DFT results

According to PBEsol, ZrRhZnIn in F-43m has an incompressibility of 146 GPa.
At the r2SCAN level, MgCa₄Te₅ in Immm, No. 71 shows an incompressibility of 42 GPa.
At the PBEsol level, Co₄FeGe in C2/m, No. 12 shows an incompressibility of 218 GPa.
At the BEEF-vdW level, SnHfTe₂ in P4mm, No. 99 shows an incompressibility of 32 GPa.
According to PET-MAD-S 1.6 (machine-learned potential), Zn₂SnRb₂Te₄ in C2/m, No. 12 has an incompressibility of 21 GPa.
At the PBEsol level, Pd₁₂TiZr₃ in P3̄m1, No. 164 shows an incompressibility of 199 GPa.
According to MACE-MPA-0 (machine-learned potential), Ir₅Nb₄ in I4/mmm, No. 139 has an incompressibility of 272 GPa.
At the PBEsol level, CdK₂Cs₂P₂ in R3̄m, No. 166 shows an incompressibility of 16 GPa.
At the SevenNet-l3i5 (machine-learned potential) level, Ag8Cu in P-31m shows an incompressibility of 98 GPa.
According to PBEsol, Sr₂Zn₂GeSn in P6̄m2, No. 187 has an incompressibility of 46 GPa.
According to PET-OMat-S (machine-learned potential), Ag₃Y₃Si₂Ge in P6̄2m, No. 189 has an incompressibility of 84 GPa.
According to SevenNet-l3i5 (machine-learned potential), MoW₂Ge₂Si₄ in I4mm, No. 107 has an incompressibility of 214 GPa.
According to SevenNet-0+D3(BJ) (machine-learned potential), MgSnPAs in Cc has an incompressibility of 57 GPa.
At the MACE-MPA-0 (machine-learned potential) level, Na4CuAgCl6 in Cmmm shows an incompressibility of 23 GPa.
At the PET-MAD-S 1.6 (machine-learned potential) level, In₅S₇ in C2/m, No. 12 shows an incompressibility of 42 GPa.
At the PBEsol level, NbZr₃C₂N₂ in R3̄m, No. 166 shows an incompressibility of 272 GPa.
According to HSE06, Mg2ScCu in P4mm has an incompressibility of 52 GPa.
According to SevenNet-0 (machine-learned potential), Sr3Sn5 in Cmcm has an incompressibility of 27 GPa.
At the PET-OMat-S (machine-learned potential) level, Bi₃Sc₉C₂N in P3̄m1, No. 164 shows an incompressibility of 91 GPa.
According to MACE-MPA-0 (machine-learned potential), Bi₂Pb₂AsPO₁₀ in P1, No. 1 has an incompressibility of 36 GPa.
According to r2SCAN, Hf₃Co₂Ge₄ in C2/m, No. 12 has an incompressibility of 156 GPa.
At the r2SCAN level, Ag₂Ra₂LiNaAs₄ in C222, No. 21 shows an incompressibility of 48 GPa.
At the r2SCAN+D3(BJ) level, In₂TeS in Cm, No. 8 shows an incompressibility of 26 GPa.
At the LDA level, UHf₃N₄ in Pm3̄m, No. 221 shows an incompressibility of 292 GPa.